Calculated properties

With r²SCAN+rVV10, we obtain for monoclinic C12H9N2O5PV (P21/m) a number of electrons in occupied 2p states per N atom of 3.3, a normalized first moment of the occupied N 2p projected density of states about the VBM of -5.46 eV, a number of electrons in occupied 1s states per H atom of 0.6, a normalized first moment of the occupied H 1s projected density of states about the VBM of -7.12 eV, a number of electrons in occupied 3d states per V atom of 3.0 and a normalized first moment of the occupied V 3d projected density of states about the VBM of -3.54 eV.